Computed values

We ran HSE06 ΔSCF on r2SCAN geometries on Bi on a lattice site neighboring C on a lattice site in germanium (at the measured lattice, charge -1, atom: Bi with 3 Ge at 2.71 to 2.73 Å and 1 C at 2.72 Å, part of the defect) (remark: such values missed their lab check, which had only other elements; one k-point can split like atoms by about 0.3 eV; the frozen core may make Bi's shifts too large) and found that its ΔEB(Bi 4f) relative to Bi_Ge (q = +1) is -1.04 eV.